With LAK on r2SCAN geometries, we obtain for an O atom (bonded to 2 In and 2 Zn; 2.77 Å from the defect) at interstitial H (charge -1; as H on metal; nearest metals Zn at 1.7 Å, In at 1.9 Å, In at 3.0 Å, In at 3.3 Å and Ga at 3.4 Å) in amorphous InGaZnO_x (In/Ga/Zn molar ratio 3/1/1) (remark: such values missed their lab check; a learned potential made the glass; usually not the lowest form at this charge; the sign means little, as η is near 1) an electric quadrupole coupling constant C_Q of the O-17 nucleus of -1.54 MHz. With r2SCAN, we obtain for an O atom (bonded to 1 Ga and 2 Zn; 3.71 Å from the defect) at an O vacancy holding one H (charge -1; as H on metal; the missing O was bonded to 2 Ga and 1 Zn; nearest metals Ga at 1.6 Å, Zn at 1.6 Å, Ga at 1.9 Å, Zn at 3.6 Å and Ga at 3.8 Å) in amorphous InGaZnO$_4$ (remark: such values missed their lab check; a learned potential made the glass; metals trap two of the electrons, and in HSE06 such forms are almost never as stable as charge +1; includes a lasting rearrangement of the glass) an electric quadrupole coupling constant C_Q of the O-17 nucleus of 6.20 MHz and a η$_Q$ of 0.33. With HSE06 on r2SCAN geometries, we obtain for an O atom (of a hydroxyl; neighbours In at 2.14 Å (which has 5 O), In at 2.20 Å (6 O), Zn at 2.47 Å (5 O); H at 0.994 Å; 0.99 Å from the defect) at interstitial H (charge +1; as a hydroxyl; nearest metals In at 2.5 Å, In at 2.7 Å, In at 2.7 Å, Zn at 2.8 Å and Zn at 3.0 Å) in amorphous InGaZnO_x (In/Ga/Zn molar ratio 5/1/6) (remark: such values missed their lab check; a learned potential made the glass) an electric quadrupole coupling constant C_Q of the O-17 nucleus of -4.48 MHz and a η$_Q$ of 0.79. With HSE06 on r2SCAN geometries, we obtain for an O atom (bonded to 3 In at 2.04 to 2.07 Å) in amorphous In$_2$O$_3$ (quenched, defect-free, sample ID 3) (remark: such values missed their lab check; a learned potential made the glass) an electric quadrupole coupling constant C_Q of the O-17 nucleus of 4.80 MHz. Calculations on an O atom (bonded to 1 In, 1 Ga and 1 Zn at 1.83 to 2.11 Å) in amorphous InGaZnO_x (In/Ga/Zn molar ratio 1/1/2) (quenched, defect-free, sample ID 2) with HSE06 on r2SCAN geometries (remark: such values missed their lab check; a learned potential made the glass) yield an electric quadrupole coupling constant C_Q of the O-17 nucleus of 6.05 MHz. With HSE06 on r2SCAN geometries, we obtain for an O atom (bonded to 2 In and 1 Ga; 3.90 Å from the defect) at interstitial H (charge -1; as a hydroxyl; nearest metals Zn at 2.3 Å, Zn at 2.4 Å, Zn at 2.5 Å, In at 2.5 Å and Zn at 2.7 Å) in amorphous InGaZnO_x (In/Ga/Zn molar ratio 2/1/3) (remark: such values missed their lab check; a learned potential made the glass; it may ionize in a larger cell; metals trap two of the electrons, and in HSE06 such forms are almost never as stable as charge +1; includes a lasting rearrangement of the glass) an electric quadrupole coupling constant C_Q of the O-17 nucleus of 5.32 MHz. With HSE06 on r2SCAN geometries, we obtain for an O atom (of a hydroxyl; neighbours Zn at 2.07 Å (which has 4 O), In at 2.12 Å (5 O); H at 0.981 Å; 0.98 Å from the defect) at interstitial H (charge +1; as a hydroxyl; nearest metals Zn at 2.4 Å, In at 2.7 Å, In at 2.7 Å, In at 2.7 Å and Ga at 3.4 Å) in amorphous InGaZnO_x (In/Ga/Zn molar ratio 3/1/2) (remark: such values missed their lab check; a learned potential made the glass) an electric quadrupole coupling constant C_Q of the O-17 nucleus of 6.37 MHz and a η$_Q$ of 0.72. With r2SCAN with semicore states, we obtain for an O atom (bonded to 1 In and 2 Ga at 1.83 to 2.17 Å) in amorphous InGaZnO_x (In/Ga/Zn molar ratio 2/2/1) (quenched, defect-free, sample ID 8) (remark: such values missed their lab check; a learned potential made the glass) an electric quadrupole coupling constant C_Q of the O-17 nucleus of 5.28 MHz. Calculations on an O atom (bonded to 1 In and 3 Zn; 3.13 Å from the defect) at an O vacancy (charge 0; the missing O was bonded to 2 In and 2 Zn; nearest metals In at 1.4 Å, Zn at 2.1 Å, In at 2.7 Å, Zn at 3.2 Å and Zn at 3.3 Å) in amorphous In-Zn oxide (In:Zn = 1:3) with LAK on r2SCAN geometries (remark: such values missed their lab check; a learned potential made the glass; includes a lasting rearrangement of the glass) yield an electric quadrupole coupling constant C_Q of the O-17 nucleus of 2.36 MHz. Calculations on an O atom (bonded to 2 Ga and 2 Zn at 1.87 to 2.09 Å) in amorphous oxide of Ga and Zn in the atomic ratio 2:1 (quenched, defect-free, sample ID 2) with r2SCAN with semicore states (remark: such values missed their lab check; a learned potential made the glass) yield an electric quadrupole coupling constant C_Q of the O-17 nucleus of 3.50 MHz. With LAK on r2SCAN geometries, we obtain for an O atom (bonded to 2 In and 1 Ga; 2.41 Å from the defect) at an O vacancy (charge +2; the missing O was bonded to 2 In and 1 Ga; nearest metals In at 2.0 Å, In at 2.4 Å, Ga at 2.6 Å, Ga at 3.0 Å and Ga at 3.4 Å) in amorphous InGaZnO_x (In/Ga/Zn molar ratio 3/2/1) (remark: such values missed their lab check; a learned potential made the glass) an electric quadrupole coupling constant C_Q of the O-17 nucleus of 4.57 MHz. With HSE06 on r2SCAN geometries, we obtain for an O atom (bonded to 1 In and 2 Ga; 3.12 Å from the defect) at interstitial H (charge +1; as a hydroxyl; nearest metals Ga at 2.5 Å, Zn at 2.5 Å, In at 3.0 Å, Ga at 3.4 Å and In at 3.4 Å) in amorphous In-Ga-Zn oxide (In:Ga:Zn = 1:4:1) (remark: such values missed their lab check; a learned potential made the glass) an electric quadrupole coupling constant C_Q of the O-17 nucleus of 5.65 MHz.